When NaSiB3 (Pnma) (temperature: 300, bands: hse06, carriers: electrons, doping: 19) is calculated with phonons at Γ and the response to a field (r2SCAN), the static permittivity, as AMSET was given it is 13.0 and the polar phonon's effective energy is 27 meV.
We ran phonons at Γ and the response to a field (r2SCAN) on mercury arsenide (HgAs4) (P212121) (temperature: 600, bands: hse06, carriers: electrons, doping: 19) and found that its static permittivity, as AMSET was given it is 18.5 and its polar phonon's effective energy is 7 meV.
We ran phonons at Γ and the response to a field (r2SCAN+rVV10) on NaBiTeSe (R3m) (temperature: 900, bands: hse06, carriers: holes, doping: 19) and found that its static permittivity, as AMSET was given it is 41.5 and its polar phonon's effective energy is 20 meV.
When Li2Cu7NbV2Te12 (Cmm2) (temperature: 600, bands: hse06, carriers: holes, doping: 19) is calculated with phonons at Γ and the response to a field (r2SCAN), the static permittivity, as AMSET was given it is 11.4 and the polar phonon's effective energy is 10 meV.
We ran phonons at Γ and the response to a field (r2SCAN+rVV10) on CuAuGaAlTe4 (I-4) (temperature: 600, bands: hse06, carriers: holes, doping: 19) and found that its static permittivity, as AMSET was given it is 13.4 and its polar phonon's effective energy is 20 meV.
When Cd4Sb3As (P21) (temperature: 600, bands: hse06, carriers: holes, doping: 19) is calculated with phonons at Γ and the response to a field (r2SCAN+rVV10), the static permittivity, as AMSET was given it is 29.7 and the polar phonon's effective energy is 10 meV.
We ran phonons at Γ and the response to a field (r2SCAN+rVV10) on Sr3LaBi3 intermetallic (Cc) and found that its static permittivity, as AMSET was given it is 24.0 and its polar phonon's effective energy is 15 meV.
We ran phonons at Γ and the response to a field (r2SCAN+U) on Sr4Cu2O7 (P21/c) and found that its static permittivity, as AMSET was given it is 14.0 and its polar phonon's effective energy is 43 meV.
When 2H-molybdenum ditelluride (P63/mmc) is calculated with phonons at Γ and the response to a field (r2SCAN+rVV10), the static permittivity, as AMSET was given it is 16.6 and the polar phonon's effective energy is 32 meV.
When lutetium copper oxide (LuCuO3) (Pnma) is calculated with phonons at Γ and the response to a field (r2SCAN+U), the static permittivity, as AMSET was given it is 16.5 and the polar phonon's effective energy is 44 meV.
When copper gold tantalum telluride (Cu3Au3Ta2Te8) (R3m) (temperature: 600, bands: hse06, carriers: holes, doping: 19) is calculated with phonons at Γ and the response to a field (r2SCAN+rVV10), the static permittivity, as AMSET was given it is 9.9 and the polar phonon's effective energy is 12 meV.
We ran phonons at Γ and the response to a field (r2SCAN) on Rb2BaPb2UO9 (P-3c1) (temperature: 900, bands: hse06, carriers: electrons, doping: 19) and found that its static permittivity, as AMSET was given it is 19.4 and its polar phonon's effective energy is 52 meV.